Calculated properties

[r2SCAN+D3(BJ)] HfTiS3Se (Cm): mean distance from the Ti site to its 6 nearest neighbours = 2.468 Å
[DFT (r2SCAN)] Ti5VC6 (C2/m, No. 12): mean distance from the Ti site to its 6 nearest neighbours = 2.156 Å